DFT results

[r2SCAN+SOC] K2Te2O7 in No. 74: hole-band spin splitting = 0.00 meV, linear spin-splitting coefficient for holes = 0.00 eV Å, magnitude of the conduction-band spin splitting = 0.00 meV, conduction-band spin-splitting coefficient α = 0.00 eV Å
[r2SCAN+SOC] KTlGeO4 in P21/m: hole-band spin splitting = 0.00 meV, linear spin-splitting coefficient for holes = 0.00 eV Å, magnitude of the conduction-band spin splitting = 0.00 meV, conduction-band spin-splitting coefficient α = 0.00 eV Å
[r2SCAN+SOC] K3GeTe3 in No. 15: hole-band spin splitting = 0.00 meV, linear spin-splitting coefficient for holes = 0.00 eV Å, magnitude of the conduction-band spin splitting = 0.00 meV, conduction-band spin-splitting coefficient α = 0.00 eV Å
[r2SCAN+SOC] C13H15NO2 in No. 2: hole-band spin splitting = 0.00 meV, linear spin-splitting coefficient for holes = 0.00 eV Å, magnitude of the conduction-band spin splitting = 0.00 meV, conduction-band spin-splitting coefficient α = 0.00 eV Å
[r2SCAN+SOC] C10H16N2S2 in No. 15: hole-band spin splitting = 0.00 meV, linear spin-splitting coefficient for holes = 0.00 eV Å, magnitude of the conduction-band spin splitting = 0.00 meV, conduction-band spin-splitting coefficient α = 0.00 eV Å
[r2SCAN+SOC] Ca2LaTaO6 in Pc: hole-band spin splitting = 1 meV, magnitude of the conduction-band spin splitting = 0.00 meV
[r2SCAN+SOC] Bi5O7(NO3) in No. 14: hole-band spin splitting = 0.00 meV, linear spin-splitting coefficient for holes = 0.00 eV Å, magnitude of the conduction-band spin splitting = 0.00 meV, conduction-band spin-splitting coefficient α = 0.00 eV Å
[r2SCAN+SOC] KHClF in No. 46: hole-band spin splitting = 1 meV, magnitude of the conduction-band spin splitting = 0.00 meV
[r2SCAN+SOC] KTl2In3Br6 in No. 12: hole-band spin splitting = 0.00 meV, linear spin-splitting coefficient for holes = 0.00 eV Å, magnitude of the conduction-band spin splitting = 0.00 meV, conduction-band spin-splitting coefficient α = 0.00 eV Å
[r2SCAN+SOC] Pd2SnO6 in No. 12: hole-band spin splitting = 0.00 meV, linear spin-splitting coefficient for holes = 0.00 eV Å, magnitude of the conduction-band spin splitting = 0.00 meV, conduction-band spin-splitting coefficient α = 0.00 eV Å
[r2SCAN+SOC] K3SbTe3 in No. 198: hole-band spin splitting = 18 meV, magnitude of the conduction-band spin splitting = 2 meV, conduction-band spin-splitting coefficient α = 0.06 eV Å
[r2SCAN+SOC] KGa(SeO4)2 in No. 12: hole-band spin splitting = 0.00 meV, linear spin-splitting coefficient for holes = 0.00 eV Å, magnitude of the conduction-band spin splitting = 0.00 meV, conduction-band spin-splitting coefficient α = 0.00 eV Å
[r2SCAN+SOC] NbOBr2 in No. 5: hole-band spin splitting = 0.00 meV, magnitude of the conduction-band spin splitting = 3 meV
[r2SCAN+SOC] YCo4Au3O12 in No. 204: hole-band spin splitting = 0.00 meV, linear spin-splitting coefficient for holes = 0.00 eV Å, magnitude of the conduction-band spin splitting = 0.00 meV, conduction-band spin-splitting coefficient α = 0.00 eV Å
[r2SCAN+SOC] Al5Sb3Po3 in No. 25: hole-band spin splitting = 57 meV, linear spin-splitting coefficient for holes = 0.96 eV Å, magnitude of the conduction-band spin splitting = 79 meV, conduction-band spin-splitting coefficient α = 1.5 eV Å
[r2SCAN+SOC] C12H20N2O5 in No. 2: hole-band spin splitting = 0.00 meV, linear spin-splitting coefficient for holes = 0.00 eV Å, magnitude of the conduction-band spin splitting = 0.00 meV, conduction-band spin-splitting coefficient α = 0.00 eV Å
[r2SCAN+SOC] RbTcF8 in P4/nmm: hole-band spin splitting = 0.00 meV, linear spin-splitting coefficient for holes = 0.00 eV Å, magnitude of the conduction-band spin splitting = 0.00 meV, conduction-band spin-splitting coefficient α = 0.00 eV Å
[r2SCAN+SOC] tetragonal CsAuCl3 perovskite: hole-band spin splitting = 0.00 meV, linear spin-splitting coefficient for holes = 0.00 eV Å, magnitude of the conduction-band spin splitting = 0.00 meV, conduction-band spin-splitting coefficient α = 0.00 eV Å
[r2SCAN+SOC] K4Y3ScS8 in No. 166: hole-band spin splitting = 0.00 meV, linear spin-splitting coefficient for holes = 0.00 eV Å, magnitude of the conduction-band spin splitting = 0.00 meV, conduction-band spin-splitting coefficient α = 0.00 eV Å
[r2SCAN+SOC] KAsSeO6 in No. 149: hole-band spin splitting = 2 meV, magnitude of the conduction-band spin splitting = 0.00 meV
[r2SCAN+SOC] Rb2KReO4 in No. 82: hole-band spin splitting = 3 meV, magnitude of the conduction-band spin splitting = 31 meV, conduction-band spin-splitting coefficient α = 0.24 eV Å
[r2SCAN+SOC] Sr3BiV3O12 in No. 12: hole-band spin splitting = 0.00 meV, linear spin-splitting coefficient for holes = 0.00 eV Å, magnitude of the conduction-band spin splitting = 0.00 meV, conduction-band spin-splitting coefficient α = 0.00 eV Å
[r2SCAN+SOC] Li3LuBr6 in No. 15: hole-band spin splitting = 0.00 meV, linear spin-splitting coefficient for holes = 0.00 eV Å, magnitude of the conduction-band spin splitting = 0.00 meV, conduction-band spin-splitting coefficient α = 0.00 eV Å
[r2SCAN+SOC] Rb2Au(HF2)F4 in No. 139: hole-band spin splitting = 0.00 meV, linear spin-splitting coefficient for holes = 0.00 eV Å, magnitude of the conduction-band spin splitting = 0.00 meV, conduction-band spin-splitting coefficient α = 0.00 eV Å